DFT results

| crystal | symmetry | method | remark | ΔE_f [eV atom⁻¹] |
|---|---|---|---|---|
| Al1 Ga1 In1 N4 Sc1 | Pm | PET-OMat-S+D3(BJ) (machine-learned potential) | - | -0.91 |
| N7 Ti6 Zr1 | I4/mmm | r2SCAN+SOC | - | -1.91 |
| Mo1 Ta1 W2 | Fm-3m | AM05 | doubtful: it includes the strain energy of another functional's geometry | -0.07 |
| Pd8 Sb1 Se2 | C2/m | GGA-PBEsol | - | -0.28 |